Simulation summary

| formula | space group | case | theory | remark | electron affinity χ [eV] |
|---|---|---|---|---|---|
| BiSbSeTe2 | - | Ge substituting for Sb (GeSb) in a sheet, 1 in every 7 substituted | HSE12s | doubtful | 5.38 |
| Ca2MgO3 (calcium magnesium oxide) | P-3m1, trigonal | (11-20) facet, t_film = 4.9 Å | HSE | - | 1.61 |
| AgO8P3 | C2/m, monoclinic | (110) facet, t_film = 4.1 Å | HSE | - | 3.08 |
| CuAsO2 | - | sheet | LDA | - | 2.82 |
| Pb4SSnTe4 | Cm, monoclinic | (010) facet, t_film = 6.9 Å | HSE | - | 3.92 |
| Al4AsInP4 | R3m, rhombohedral | (11-20) facet, t_film = 4.0 Å | r²SCAN | - | 3.60 |
| Mo4S5Se2Te | - | sheet | GGA-PBEsol | doubtful | 3.69 |
| Sc3AlN4 | Pmmn | (001) surface, 12.3 Å film | r²SCAN | - | 2.45 |
| InGaPSb | Cm | (010) surface, 4.2 Å film | PBEsol+D3 | - | 3.53 |
| AuCuS3Se | P21/m, monoclinic | (001) facet, t_film = 7.6 Å | HSE | - | 4.22 |
| ordered Mg0.5Hg0.5S | Pmc21, orthorhombic | (010) facet, t_film = 21.0 Å | GGA-PBEsol | - | 4.91 |
| MoSSe | Pmmn, orthorhombic | freestanding sheet, 2-layer | rVV10 | - | 4.35 |